First-principles data

Pd5 S1 Y1 (P4/mmm, no. 123)
functional: HSEsol
DOS within ~0.2 eV of E_F: 0.337 states/eV per atom